Calculated properties

TiHf3C2N2 in Pmm2, #25 | DFT-PBEsol | computed band gap: 0.00 eV
GaAgCoSe2S in P1, #1 | DFT-HSE06 (remark: not the ground state) | computed band gap: 1.57 eV
BSe in R-3m, #166 | HSE06+D3(BJ) | computed band gap: 2.65 eV
Pd2Si (palladium silicide) in Immm, #71, using the Cu2Si cell parameters | DFT-HSE06 | computed band gap: 0.00 eV; vs lab value: unstrained Pd2Si (P-62m): band gap = 0 eV (a metal, no gap)
InPS in P21/m | HISS | computed band gap: 0.00 eV
ZrTa3Ge2 (zirconium tantalum germanide) in I4mm, #107 | DFT-HSE06 | computed band gap: 0.00 eV
CsTlO2 (cesium thallium oxide) in R-3m, #166, biaxially strained by -0.75% in the (0001) plane | r²SCAN+D3(BJ)-ATM | computed band gap: 1.50 eV
half-Heusler TiCoSb in F-43m, -3% uniaxial strain along [110] | DFT (LDA) | computed band gap: 0.91 eV
Ga3InP2As2 in P3m1, #156, 2 GPa | WC | computed band gap: 0.55 eV
Ge2PtS6 in C2/m, #12 | DFT-HSE06 | computed band gap: 1.89 eV
intermetallic Pt5Ag in Cmmm, #65 | DFT (LDA) | computed band gap: 0.00 eV
NaO (sodium oxide) in C2/m, #12 | DFT-HSE06 | computed band gap: 4.01 eV
intermetallic BaIrNiAg in R3m, #160 | r²SCAN+rVV10 | computed band gap: 0.00 eV
Zn5S4Se in Cm | DFT-HSE06 | computed band gap: 2.95 eV
delafossite CuLaO2, biaxially strained by +2.4% in the (0001) plane | DFT-HSE06 | computed band gap: 3.73 eV
CdBa2Se2F2 in P-4m2, #115 | GLLB-SC | computed band gap: 3.53 eV
Na3Ag2AuF6 (sodium silver gold fluoride) in C2/m, #12, +1.6% (001) biaxial strain, out-of-plane dimension fixed | r²SCANh | computed band gap: 3.22 eV
Ga3Sb2As in P-1, #2 | DFT-HSE06 | computed band gap: 0.59 eV
Ca3Cu2Ga in P4/mmm | mBEEF | computed band gap: 0.00 eV
RbRhSe2 (rubidium rhodium selenide) in R3m, #160 | DD-r²SCANH | computed band gap: 1.61 eV
CdCuZn2 in P4/mmm, on the lattice of AgCuZn2 | HSE03 | computed band gap: 0.00 eV
alpha-NaAlO2 in R-3m | CAM-B3LYP | computed band gap: 10.26 eV
AgK2OBr in P4/mmm, #123, using the K2NaOBr cell parameters | DFT-HSE06 | computed band gap: 1.89 eV
Ca2Mg3Pd2 in C2/m | DFT-HSE06 | computed band gap: 0.00 eV